## Zr<sub>2</sub>GaTe<sub>4</sub> (space group C2/m, monoclinic)
r²SCAN+rVV10 results
C<sub>46</sub>: -3.5 GPa

## CaLa2RuC4 (space group C2/m)
DFT (r2SCAN) results
C<sub>11</sub>: 252 GPa
C<sub>12</sub>: 23.7 GPa
C<sub>13</sub>: 61.7 GPa
C<sub>22</sub>: 129 GPa
C<sub>23</sub>: 73.6 GPa
C<sub>33</sub>: 126 GPa

## bismuth scandate (space group C2/c, monoclinic)
DFT (r2SCAN) results
C<sub>44</sub>: 58.0 GPa
C<sub>55</sub>: 65.3 GPa
C<sub>66</sub>: 60.7 GPa
C<sub>15</sub>: 8.0 GPa
C<sub>25</sub>: 5.7 GPa
C<sub>35</sub>: -0.7 GPa

## YAgAu2 (space group Pmmn)
DFT (r2SCAN) results
C<sub>44</sub>: 39.5 GPa
C<sub>55</sub>: 4.3 GPa
C<sub>66</sub>: 31.7 GPa